compound  space group  case  theory  remark  surface energy per unit area [J m⁻²]  lab value
(010)-oriented monoclinic B3AlP2As2 surface  Cm  slab thickness = 3.4 Å  PBEsol  -  0.77  -
hcp Ni  P63/mmc  (10-10) surface, 8.5 Å film  r2SCAN+rVV10  doubtful: it includes the strain energy of another functional's geometry  2.46  Ni (Fm-3m): mean surface energy = 2.28 J/m² (solid-vapor surface)